DFT results

* (1 1 0) Ag1 In1 La1 Mg1 surface [F-43m], 12.9 Å film: r²SCAN+SOC density of states within about 0.2 eV of the Fermi energy 0.522 states/eV per atom
* ordered WSe$_{0.5}$Te$_{1.5}$ [P-3m1], neutral Te self-interstitial, 48-atom cell: PBEsol (remark: doubtful: the cells may differ in a second way, such as a distortion that only some of them made, so their differences needn't come from the stated change) calculated energy of the lowest unoccupied state relative to the highest occupied state 0.000 eV
* ordered GaP$_{0.6}$As$_{0.4}$ [Imm2]: MACE-MPA-0 (machine-learned potential) V/N 21.9 Å³ per atom
* (1 1 0) O2 V1 surface [I4/m], 14.1 Å film: PBEsol γ$_{surf}$ 0.35 J m⁻²
* Cd4Zn4S3Se5 [P3m1], Te substituting for Se (site 2 of 5), 1 in 15: HSE06 calculated maximum bandgap in the neighbourhood of the Fermi energy 1.510 eV, calculated energy of the lowest unoccupied state relative to the highest occupied state 1.510 eV
* Al4 Ca2 In1 Pt3 [P-4m2], neutral In self-interstitial, 30-atom cell: r²SCAN density of states within about 0.4 eV of the Fermi energy 0.403 states/eV per atom
* S3 Se3 Ti1 Zr2, isolated sheet: r²SCAN+rVV10 calculated maximum bandgap in the neighbourhood of the Fermi energy 0.512 eV, calculated energy of the lowest unoccupied state relative to the highest occupied state 0.512 eV
* Cd4 S4 Te1 Zn1 [Imm2], neutral S-site vacancy (site 3 of 4), 30-atom cell, from the pure elements: r²SCAN defect formation enthalpy ΔH$_{f}$ 3.21 eV